First-principles data

PtCu3 (Pm-3m), Cr substituting for Pt, 1 in 8
functional: PBEsol
substitution energy: 1.55 eV

ZnAlPS (R3m), (11-20) surface, 13.4 Å film
functional: HSE06
mean nearest-neighbour distance: 2.308 Å
film thickness measured between the outermost atomic centers: 12.01 Å
smallest interatomic separation: 2.227 Å

Al₂Cu₂Ag (P4/mbm, No. 127), (100)-oriented surface, t_film = 10.7 Å
functional: EAM (force field)
γ_surf: 1.21 J m⁻²

PtCo₆Ir (P-6m2, No. 187), neutral Pt-on-Co antisite defect (Pt_Co) (site 1 of 2), 24-site supercell, all Δμ = 0 relative to the elemental phases
functional: HSE06
remark: doubtful: it includes the strain energy of another functional's geometry
E_f: -0.25 eV

Cd₃O₂Cl₂ (P2₁/c, No. 14), (001)-oriented surface, t_film = 6.0 Å
functional: r2SCAN
E_vac − E_VBM: 6.77 eV

CoMn₂V₃ (P4/mmm, No. 123)
functional: PBEsol
DOS near EF (about ±0.4 eV): 0.811 states/eV per atom
spin polarization near EF: 25.93 %
largest on-site spin moment: 1.102 μB

CoZr₂Si (Pmc2₁, No. 26), neutral Zr monovacancy (V_Zr) (next to 4 Co and 3 Si), supercell of 32 atoms
functional: HSEsol
DOS near EF (about ±0.4 eV): 0.589 states/eV per atom

PH₄Br (P4/nmm, No. 129), two-dimensional crystal, number of layers: 1
functional: r²SCAN+D3(BJ)
electron effective mass: 1.06 m0

Ba2Ir2Al7In (P2/m)
functional: PBEsol
volume: 21.5 Å^3/atom

Cu₂BaSi (R-3m, No. 166)
functional: r²SCAN+rVV10
DOS near EF (about ±0.4 eV): 0.407 states/eV per atom

VCu2 (I4/mmm), (100) surface, 8.8 Å film
functional: AM05
net magnetic moment μ: 0.15 μB per atom

Ti₇AgZn₆O₂₁ (P1, No. 1), close dopant pair
functional: r2SCAN
closest separation of the Ag atom pair: 3.526 Å